Calculated properties

Task: estimate the DFT-r2SCAN result for Cu2Rh (space group I4/mmm).
Answer: basal-plane resistivity scaling figure of merit (ρ_0λ) 5.989 10⁻¹⁶ Ω m² and out-of-plane (c-axis) ρλ product 12.27 10⁻¹⁶ Ω m²